Calculated properties

Q: What does r²SCAN+rVV10 give for MoOF4 adsorbed on a full inhibitor layer of acetic acid (bound by AcOH + OH* → C2H3O2* + H2O; 5.4 per nm²) on a-Al2O3 slab with 7.2 surface OH per nm² (A = 1.11 nm² per cell) (remark: not checked against measurements; one patch of a glass that a learned potential made; the reference layer relaxed to a lower form; the slab has a lower form)?
A: The molecular adsorption energy (negative if bound) is -1.20 eV.

Q: What does rev-vdW-DF2//r²SCAN+rVV10 give for the reaction SiH3(NSi2H6) → SiH2(NSi2H6)* + H* at a full inhibitor layer of butanethiol (bound by BuSH → C4H9S* + ½ H2; 5.6 per nm²), less one molecule per cell, on pristine TiN(100) (A = 1.78 nm² per cell) (remark: not checked against measurements; the reference layer relaxed to a lower form)?
A: The transition-state energy (relative to the separated reactants) is 1.30 eV, the shift of the transition-state energy by the inhibitor (inhibited less uninhibited surface, each at its best site) is 1.77 eV and the reaction energy (from the separated reactants to the adsorbed products) is 0.28 eV.

Task: estimate the transition-state theory on rev-vdW-DF2//r²SCAN+rVV10 result for tetrakis(dimethylamido)hafnium adsorbed on a full inhibitor layer of FC6H4NH2 (bound by FC6H4NH2 → C6H5NF* + ½ H2; 2.7 per nm²), less one molecule per cell, on clean W(110) surface (supercell area 1.48 nm², p_gas = 10 Pa) (remark: not checked against measurements; with estimated vibrations).
Answer: log10 of the equilibrium fractional coverage by the intact molecule, ignoring reactions (250 °C) -10.4

Task: estimate the transition-state theory on rev-vdW-DF2//r²SCAN+rVV10 result for the reaction [C6H5O3P]H* + Ru(EtCp)2 → [C6H5O3P]Ru(EtCp)* + EtCpH (Ru(EtCp)2 = bis(ethylcyclopentadienyl)ruthenium) at a full inhibitor layer of phenylphosphonic acid (bound by PhPO3H2 + OH* → PC6H6O3* + H2O; 3.4 per nm²), less one molecule per cell, on a-SiO2 slab with 4.1 surface OH per nm² (supercell area 1.45 nm², p_gas = 10 Pa) (remark: not checked against measurements; an unconfirmed saddle; one patch of a glass that a learned potential made; the slab has a lower form; with estimated vibrations).
Answer: log10 of the rate constant of the reaction from the adsorbed state in s⁻¹ (250 °C) -12.5

Task: estimate the r²SCAN+rVV10 result for the reaction O-H* + Mo(NtBu)2(NMe2)2 → O-Mo(NtBu)(NHtBu)(NMe2)2* (Mo(NtBu)2(NMe2)2 = bis(tert-butylimido)bis(dimethylamido)molybdenum) on model ruthenium native oxide, disordered RuO2 on Ru(0001), OH density 3.8 per nm² (A = 1.57 nm² per cell) (remark: this method missed its lab check on barriers; a structure isn't fully relaxed; its electronic state is in doubt; one patch of a glass that a learned potential made).
Answer: transition-state energy (relative to the separated reactants) -2.33 eV

Q: What does r²SCAN+rVV10 give for H2 adsorbed on amorphous Ta2O5 with 4.7 OH groups per square nanometer and surface-bound MoCl4 and Cl from MoCl5 dissociation (one surface oxygen atom abstracted by the molybdenum atom in the relaxed product) (A = 1.27 nm² per cell) (remark: one patch of a glass that a learned potential made; the precursor's own reaction is doubtful; the slab has a lower form)?
A: The change in the cell's dipole moment on adsorption (positive if its positive end points outward) is 0.03 e Å.

Q: What does HSE06-D3(BJ)//r²SCAN+rVV10 give for the reaction Si-H* + Hf(MeCp)2Me(OMe) → Si-Me* + HfH(MeCp)2(OMe) (Hf(MeCp)2Me(OMe) = methoxo(methyl)bis(methylcyclopentadienyl)hafnium) on Si(110), with one H on each top Si atom (1.25 nm² cell) (remark: r2SCAN+rVV10 missed its lab check on barriers)?
A: The activation barrier (from the adsorbed state) is 1.99 eV and the transition-state energy (relative to the separated reactants) is 1.27 eV.

Task: estimate the optB88-vdW//r²SCAN+rVV10 result for the reaction MoCl5 → MoCl4* + Cl* at a full inhibitor layer of butanethiol (bound by BuSH + F* → C4H9S* + HF; 4.2 per nm²), less one molecule per cell, on amorphous HfO2 with a surface F density of 6.7 nm⁻² (A = 1.19 nm² per cell) (remark: not checked against measurements; one patch of a glass that a learned potential made; the slab has a lower form).
Answer: transition-state energy (relative to the separated reactants) 0.03 eV, activation barrier (from the adsorbed state) 1.23 eV and shift of the transition-state energy by the inhibitor (inhibited less uninhibited surface, each at its best site) 1.52 eV

Q: What does r²SCAN+rVV10 give for bis(cyclopentadienyl)cobalt adsorbed on a full inhibitor layer of acetic acid (bound by AcOH → C2H3O2* + ½ H2; 6.8 per nm²), less one molecule per cell, on clean Co(0001) surface (A = 1.47 nm² per cell) (remark: its electronic state is in doubt; the inhibitors move aside, over an unknown barrier)?
A: The shortest distance from the molecule's C to the surface's Co is 2.43 Å, the height of the precursor's Co above the undisturbed layer's top heavy atom is 0.3 Å and the net Bader charge of the adsorbed molecule is 0.18 e.

Task: estimate the optB88-vdW//r²SCAN+rVV10 result for the reaction MoO2Cl2 → MoO2Cl* + Cl* at a full inhibitor layer of butanethiol (bound by BuSH → C4H9S* + ½ H2; 7.0 per nm²) on bare Rh(111) (0.99 nm² cell) (remark: not checked against measurements; a product has no bond to the surface, and might desorb; includes a rearrangement of the surface; its electronic state is in doubt; r2SCAN+rVV10's magnetism here may be an artefact; the inhibitors move aside, over an unknown barrier).
Answer: reaction energy (from the separated reactants to the adsorbed products) -0.21 eV

Q: What does transition-state theory on r²SCAN+rVV10 give for tetrakis(dimethylamido)hafnium adsorbed on a full inhibitor layer of octylphosphonic acid (bound by OctPO3H2 → PC8H18O3* + ½ H2; 5.4 per nm²) on clean Cu(111) surface (supercell area 1.48 nm², p_gas = 10 Pa) (remark: not checked against measurements; with estimated vibrations)?
A: The log10 of the equilibrium fractional coverage by the intact molecule, ignoring reactions (250 °C) is -10.8.

Task: estimate the r²SCAN+rVV10 result for an inhibitor layer of (dimethylamino)trimethylsilane (bound by SiMe3(NMe2) → SiC5H14N* + ½ H2) on bare tetragonal W2N(001) in the β-Mo2N structure (inhibitor coverage 0.7 nm⁻² (molecules), 1.46 nm² cell) (remark: the slab has a lower form).
Answer: work function 3.14 eV

Q: What does r²SCAN+rVV10 give for the reaction AlCl3 → AlCl2* + Cl* at a full inhibitor layer of butanethiol (bound by BuSH → C4H9S* + ½ H2; 5.9 per nm²), less one molecule per cell, on clean Mo(110) surface (A = 1.54 nm² per cell)?
A: The reacting Al-Cl distance at the transition state is 2.63 Å, the reacting Al-Mo distance at the transition state is 2.72 Å and the reacting Cl-Mo distance at the transition state is 2.67 Å.

Q: What does r²SCAN+rVV10 give for the reaction Mo(C6H6)* + H2 → MoH(C6H6·H)* on amorphous WO3 with 4.1 OH per nm² (a model of tungsten's native oxide), carrying the product of Mo(C6H6)2 → Mo(C6H6)* + C6H6 (A = 1.46 nm² per cell) (remark: not checked against measurements; a higher saddle may lie on the way; a lower path may exist; one patch of a glass that a learned potential made; the precursor's own reaction is doubtful; the reference surface relaxed to a lower form; the saddle may be that of another motion; the surface rearranged as it relaxed)?
A: The transition-state energy (relative to the separated reactants) is 0.90 eV.

Task: estimate the r²SCAN+rVV10 result for the reaction Mo(CO)3(cht·H)* + H2 → MoH(CO)3(cht·H)* + H* (with that H on an atom that held the fragment) on a-TiO2 (4.1 OH nm⁻²) bearing O-Mo(CO)3(cht·H)* from O-H* + Mo(cht)(CO)3 → O-Mo(CO)3(cht·H)* (A = 1.46 nm² per cell) (remark: one patch of a glass that a learned potential made).
Answer: Bader charge of the reacting O atom at the transition state -1.13 e and Bader charge of the reacting Mo atom at the transition state 1.50 e

Q: What does r²SCAN+rVV10 give for the reaction C7H5O* + H2 → benzaldehyde + H* at a full inhibitor layer of benzaldehyde (bound by benzaldehyde → C7H5O* + ½ H2; 2.5 per nm²) on clean Ru(0001) surface (A = 1.57 nm² per cell) (remark: this method missed its lab check on layers' densities and losses)?
A: The transition-state energy (relative to the separated reactants) is -0.08 eV, the largest barrier from a minimum on the path itself is 0.20 eV, the reaction energy (from the separated reactants to the adsorbed products) is -0.79 eV, the reaction energy (from the separated reactants to the separated products) is 2.53 eV and the desorption energy of the gaseous product is 3.32 eV.

Task: estimate the transition-state theory on optB88-vdW//r²SCAN+rVV10 result for the reaction [C6H5N]H* + MoCl5 → [C6H5N]MoCl4* + HCl at a full inhibitor layer of aniline (bound by aniline + OH* → C6H6N* + H2O; 4.9 per nm²) on hydroxylated wz-ZnO(0001) slab with a bridging OH surface density of 5.6 nm⁻² (supercell area 1.44 nm², p_gas = 10 Pa) (remark: not checked against measurements; from a constrained structure, not a true saddle; the adsorbed precursor is ionized, so this holds only at about one per cell; the final products' energy is unknown; the polar slab has an unscreened field; with estimated vibrations).
Answer: log10 of the net rate per site in s⁻¹, ignoring competing reactions (250 °C) -35.2, log10 of the net rate per site in s⁻¹, ignoring competing reactions (400 °C) -27.5 and log10 of the net rate per site in s⁻¹, ignoring competing reactions (550 °C) -22.6

Q: What does transition-state theory on r²SCAN+rVV10 give for the reaction MoO2Cl2 → MoO2Cl* + Cl* at a full inhibitor layer of aniline (bound by aniline → C6H6N* + H*; 3.6 per nm²) on clean CoSi2(111) surface with Si-Co-Si trilayer termination (supercell area 1.10 nm², p_gas = 10 Pa) (remark: not checked against measurements; from a constrained structure, not a true saddle; the inhibitors move aside, over an unknown barrier; the top may be a constrained point on the way into the layer; with estimated vibrations)?
A: The Arrhenius activation energy of the reaction from the adsorbed state (400 °C) is 0.89 eV, the log10 of the prefactor of the reaction from the adsorbed state in s⁻¹ (400 °C) is 12.2, the log10 of the rate constant of the reaction from the adsorbed state in s⁻¹ (400 °C) is 5.5, the log10 of the reverse rate constant in s⁻¹ (400 °C) is -3.8 and the log10 of the reaction probability per collision (400 °C) is -7.5.

Q: What does rev-vdW-DF2//r²SCAN+rVV10 give for the reaction Mo(NMe2)3* + H2 → MoH(NMe2)2* + HNMe2 (with further changes of bonds) on hydroxylated monoclinic ZrO2(-111), with 4.5 bridging OH per nm², carrying the product of O-H* + Mo(NMe2)4 → O-Mo(NMe2)3* + HNMe2 (1.33 nm² cell) (remark: not checked against measurements; a structure isn't fully relaxed; other bonds change too; the precursor's own reaction is doubtful)?
A: The desorption energy of the gaseous product is 0.47 eV.

Task: estimate the optB88-vdW//r²SCAN+rVV10 result for the reaction O-H* + Mo(C6H6)2 → O-Mo(C6H6)(C6H6·H)* on OH-terminated a-MoO3 (4.1 OH/nm²) as a model for molybdenum native oxide (A = 1.46 nm² per cell) (remark: r2SCAN+rVV10 missed its lab check on barriers; a higher saddle may lie on the way; a lower path may exist; a structure isn't fully relaxed; an unconfirmed saddle; one patch of a glass that a learned potential made).
Answer: activation barrier (from the adsorbed state) 1.33 eV and transition-state energy (relative to the separated reactants) -1.17 eV

Q: What does transition-state theory on ωB97M-V//r²SCAN+rVV10 give for bis(cyclopentadienyl)ruthenium adsorbed on β-Si3N4(0001) terminated with 6.0 Cl/nm² and 6.0 NH/nm² (A = 1.50 nm² per cell) (remark: not checked against measurements)?
A: The Arrhenius activation energy of molecular desorption (250 °C) is 0.40 eV, the log10 of the rate constant of molecular desorption in s⁻¹ (150 °C) is 11.4, the log10 of the rate constant of molecular desorption in s⁻¹ (250 °C) is 12.3 and the log10 of the rate constant of molecular desorption in s⁻¹ (350 °C) is 12.9.

Task: estimate the transition-state theory on HSE06-D3(BJ)//r²SCAN+rVV10 (no better than guessing on published processes) result for the initial uptake of Mo(CO)6 with no inhibitor on H-passivated Si(110) surface, one H on each outermost Si atom, against amorphous SiO2 with an OH density of 4.1 per nm² (under 10 Pa of precursor) (remark: r2SCAN+rVV10 missed its lab check on sticking probabilities; first steps on ideal surfaces, not a film's selectivity; one patch of a glass that a learned potential made; the slab has a lower form; this approach missed its lab check on selectivity).
Answer: log10 of the uptake rate on H-terminated Si(110) over that on SiO2 (150 °C) -7.9, log10 of the uptake rate on H-terminated Si(110) over that on SiO2 (250 °C) -6.2 and log10 of the uptake rate on H-terminated Si(110) over that on SiO2 (350 °C) -5.0

Q: What does r²SCAN+rVV10 give for the reaction Ru(PhEt)(Et-chd) → Ru(PhEt)* + Et-chd (Ru(PhEt)(Et-chd) = (1-ethyl-1,4-cyclohexadiene)(ethylbenzene)ruthenium) on wurtzite-type CoO(0001) surface with a bridging OH coverage of 5.7 nm⁻² (model of the native oxide of Co) (A = 1.40 nm² per cell)?
A: The length of the new Ru-O bond in the product is 2.10 Å.

Task: estimate the transition-state theory on optB88-vdW//r²SCAN+rVV10 result for the reaction MoO2(acac)2 → C10H13MoO6* + H* (by C-H scission, with the H going to the surface's N; MoO2(acac)2 = bis(acetylacetonato)dioxomolybdenum) on bare cubic-phase TaN(100) with a distortion (supercell area 1.54 nm², p_gas = 10 Pa) (remark: r2SCAN+rVV10 missed its lab check on sticking probabilities; a structure isn't fully relaxed; crowded by its periodic images; its electronic state is in doubt; other bonds change too; the adsorbed molecule has a nearly broken bond; the ideal slab's distortion is peculiar to this cell; with estimated vibrations).
Answer: log10 of the rate constant of the reaction from the adsorbed state in s⁻¹ (250 °C) 3.0